Calculated properties

* O vacancy with added N near the interface of SiO2 on the polar faces of 4H-SiC, 0.9 Å into the amorphous SiO2 from interface 1, the Si face, (0001), of 4H-SiC against SiO2: r²SCAN (remark: one site in one model; one charge is only metastable; its rebonding leaves an atom further out short of a bond; the same calculation in HSE06 missed its lab check) E(+1/0) − E_V in terms of the 4H-SiC valence band edge -0.56 eV